Formula & Symmetry & Theory & ΔH$_f$ [eV per atom] \\
\hline
ZrTiMo$_2$C$_4$ & C2/m, No. 12 & DFT (r2SCAN) & -0.55 \\